Task: estimate the r2SCAN+SOC result for n-type conduction in LiCaMgSiN₃ in C2/m.
Answer: S (900 K, doping 1e+18 cm⁻³) -712 uV/K, S (900 K, doping 1e+19 cm⁻³) -513 uV/K, S (900 K, doping 1e+20 cm⁻³) -317 uV/K and S (900 K, doping 1e+21 cm⁻³) -136 uV/K

Q: What does r2SCAN give for Bi₂MgTiO₆ in P1 (remark: signs depend on the cell's orientation)?
A: The piezoelectric matrix element d11 (strain-charge form) is -26.6 pC/N, the piezoelectric matrix element d12 (strain-charge form) is -13.4 pC/N, the piezoelectric matrix element d13 (strain-charge form) is 15.1 pC/N, the piezoelectric matrix element d14 (strain-charge form) is -14.6 pC/N, the piezoelectric matrix element d15 (strain-charge form) is 55.3 pC/N and the piezoelectric matrix element d16 (strain-charge form) is -19.4 pC/N.

Q: What does r2SCAN give for Ca2InNbO6 in P21/c?
A: The first moment of the normalized calcium partial phonon density of states is 208 cm^-1, the first moment of the normalized indium partial phonon density of states is 181 cm^-1, the first moment of the normalized niobium partial phonon density of states is 253 cm^-1 and the first moment of the normalized oxygen partial phonon density of states is 406 cm^-1.

Q: What does r2SCAN+rVV10 give for MnPS3 in C2/m?
A: The formation energy is -0.67 eV per atom.